{"formula": "GaAs(110) (initially clean) + 2.2 HCl(ads) per nm²", "case": "in-plane supercell area: 1.35 nm2", "xc": "r²SCAN+rVV10", "pre-modification mean Bader charge of surface Ga that becomes bonded to 1 added Cl [e]": 0.68, "post-modification mean Bader charge of surface Ga bound to 1 added Cl [e]": 1.01, "mean interatomic distance, prior to modification, along the Ga–As back bonds that stay intact, for surface Ga binding 1 added Cl [Å]": 2.416, "mean bond distance from surface Ga carrying 1 added Cl to its back-bonded As neighbours, intact bonds, after modification [Å]": 2.455}
{"formula": "Cu2O(111) (initially clean) + 9.7 HCl(ads) per nm²", "case": "in-plane supercell area: 1.24 nm2", "xc": "r²SCAN+rVV10", "remark": "a rebuilt layer, which a real surface needn't reach", "pre-modification mean Bader charge of surface Cu that becomes bonded to 1 added Cl [e]": 0.48, "post-modification mean Bader charge of surface Cu bound to 1 added Cl [e]": 0.52, "mean length of the intact back bonds to Cu, O before the modification (surface Cu bonded to 1 Cl of the added atoms) [Å]": 2.354, "mean length of the intact back bonds to Cu, O after the modification (surface Cu bonded to 1 Cl of the added atoms) [Å]": 2.469}
{"formula": "hydroxylated, reconstructed SrO-terminated (001) surface of tetragonal SrTiO3, with OH bridging two Sr and lattice OH, after adsorbing 3.3 HCl per nm²", "case": "in-plane supercell area: 1.21 nm2", "xc": "r²SCAN+rVV10", "remark": "a rebuilt layer, which a real surface needn't reach", "pre-modification mean Bader charge of surface Sr that becomes bonded to 1 added Cl [e]": 1.63, "post-modification mean Bader charge of surface Sr bound to 1 added Cl [e]": 1.62, "mean interatomic distance, prior to modification, along the Sr–O back bonds that stay intact, for surface Sr binding 1 added Cl [Å]": 2.614, "mean bond distance from surface Sr carrying 1 added Cl to its back-bonded O neighbours, intact bonds, after modification [Å]": 2.599}